DFT results

zinc blende SZn by r2SCAN meta-GGA (remark: doubtful: it includes the strain energy of another functional's geometry) => energy relative to the P63mc (form 1) structure -0.74 meV/atom
2H-CSi, started as wurtzite by WC (remark: doubtful: it includes the strain energy of another functional's geometry) => energy relative to the P63mc (form 1) structure 3.06 meV/atom